Computed values

rev-vdW-DF2//r2SCAN+rVV10 run on I-covered Rh(111) at a coverage of 1.3 I atoms/nm², starting from the clean surface, removal of one surface atom as Rh(g), surface area of 0.75 nm² per cell (remark: not checked against measurements; an upper bound; its electronic state is in doubt; r2SCAN+rVV10's magnetism here may be an artefact) finished: energy required for removal at the least strongly held site found, any ligands being taken from the surface = 7.21 eV
r2SCAN+rVV10 run on Br/Si(111), coverage 10.4 Br nm⁻², adsorbed on the clean 2×2 adatom/rest-atom reconstruction, removal of one surface atom as SiBr4(g), surface area of 1.53 nm² per cell (remark: not checked against measurements; a rebuilt layer, which a real surface needn't reach; an upper bound) finished: energy required for removal at the least strongly held site found, any ligands being taken from the surface = 0.57 eV